Simulation summary

HSE06 predicts that MnS2 (space group R-3m) has a maximum local spin moment of 3.435 μB. When MnS2 (Pa-3) is measured, the ordered moment is 5 μB (for Mn, 4.2 K).
HSE06 gives the IrCo3Ni2 (11-20) surface (space group P3m1) (7.7 Å thick layer) (remark: doubtful: the run may have ended in a false, metastable or unconverged electronic or spin state) a maximum local spin moment of 2.296 μB.
HSE06+D3(BJ) gives Hf2Zr2VS10 (space group P3m1) a maximum local spin moment of 1.138 μB.
LDA gives CaFeTeO6 (space group P312) a maximum local spin moment of 1.686 μB.
HISS predicts that the NaTmS2O8 (010) surface (space group P21/m) (6.9 Å thick layer) has a maximum local spin moment of 1.968 μB.
r²SCAN gives Mn2FeNi (space group I-4m2) (remark: doubtful: a reported test of magnetic order or of stability may not show what is said of it) a maximum local spin moment of 3.644 μB.
HISS predicts that a lutetium atom occupying a magnesium lattice site in ringwoodite (magnesium orthosilicate) (on 1 of 8 sublattice sites) (remark: doubtful: differences from other cells or methods may come from unequal k-meshes, smearings or other settings) has a maximum local spin moment of 0.208 μB.
HSE06 gives a rhenium atom occupying a tin lattice site in columbite-type tin dioxide (on 1 of 8 sublattice sites) (remark: doubtful: differences from other cells or methods may come from unequal k-meshes, smearings or other settings) a maximum local spin moment of 1.795 μB.